First-principles data

According to HSE06, the (10-10) surface of LiTiTe2 (P-3m1) (10.1 Å film) has an ionization energy of 5.36 eV.

According to PBEsol, the (100) surface of Zn2SnGeAs4 (I-4) (11.5 Å slab) has an ionization energy of 5.01 eV.

At the WC level, the (100) surface of K2HOBr (P2_1/m) (6.3 Å slab) shows an ionization energy of 4.50 eV.

According to HISS, the (110) surface of vacancy-ordered double perovskite Rb2PdBr6 (Fm-3m) (10.9 Å slab) has an ionization energy of 7.61 eV.

At the r2SCAN+D4 level, the (001) surface of K4InBr5 (I4/m) (9.8 Å film) shows an ionization energy of 5.18 eV.

According to r²SCAN, the (110) surface of Ag2BiSbSe4 (Imma) (14.3 Å slab) has an ionization energy of 4.42 eV.

According to r2SCAN+rVV10, the (001) surface of ZrSi2O6 (C2/c) (5.1 Å slab) has an ionization energy of 7.44 eV.

At the PBEsol+D3 level, the (010) surface of Ga3Al3Sb2PAs3 (Cm) (12.3 Å film) shows an ionization energy of 4.83 eV.

According to HSE06, the (010) surface of orthorhombic GdF3 (10.4 Å slab) has an ionization energy of 10.50 eV.

At the PBEsol level, the (001) surface of SrMgSn (Pnma) (8.7 Å slab) shows an ionization energy of 2.57 eV.

According to HSE06, the (11-20) surface of Mg2HgZnS4 (P3m1) (9.9 Å film) has an ionization energy of 6.43 eV.

According to HISS, the (010) surface of Rb2CaBr4 (C2/m) (10.8 Å film) has an ionization energy of 7.21 eV.

At the sX-LDA level, the (010) surface of RbNa5As2 (Immm) (13.4 Å film) shows an ionization energy of 2.82 eV.

According to r2SCAN+rVV10, a 2D sheet of NaTaOCl4 (C2/m) (2-layer slab) (remark: doubtful: the cells may differ in a second way, such as a distortion that only some of them made, so their differences needn't come from the stated change) has an ionization energy of 8.28 eV.

At the r2SCAN+rVV10 level, the (110) surface of NiMoO4 (Cmcm) (14.1 Å slab) (remark: doubtful) shows an ionization energy of 5.68 eV.

At the PBEsol level, the (100) surface of In4GaNAs4 (I-4) (9.1 Å slab) shows an ionization energy of 5.00 eV.